Mn5Ge3 (P63/mcm)
functional: r²SCAN
average volume per atom: 14.0 Å³ per atom

Sr₆Cd₂As₂S₅ (R3̄m)
functional: r²SCAN
net magnetic moment μ: 0.00 μB per atom

FeAl (P4/mmm), (101) surface
functional: r²SCAN
surface energy γ: 1.65 J m⁻²

Y₁₂RuGe₈Si₃ (Amm2)
functional: HSE
calculated band gap: 0.00 eV